Calculations on the gas-phase reaction WEt6 + H2O → WEt5(OH) + C2H6 with ωB97M-V//PBE0-D3(BJ) (remark: not checked against measurements) yield an enthalpy change of the reaction at 298 K of -142.1 kJ/mol, a reaction Gibbs free energy at 298 K and 1 bar of -144 kJ/mol, a reaction Gibbs free energy at 500 K and 1 bar of -146 kJ/mol and a reaction Gibbs free energy at 700 K and 1 bar of -148 kJ/mol.